Computed values

crystal & space group & method & bulk modulus [GPa] \\
\hline
LaYTaNbO$_{8}$ & C2 & SevenNet-0 (machine-learned potential) & 124 \\
Lu$_{3}$ScH$_{4}$O$_{4}$Se$_{4}$ & Cm & MACE-MPA-0+D3(BJ) (machine-learned potential) & 67 \\
BaInAlTe$_{4}$ & P4/nbm & DFT (PBEsol) & 23 \\
Pt$_{4}$Pd$_{5}$Zn$_{4}$ & I4/m & PET-OMat-S (machine-learned potential) & 166 \\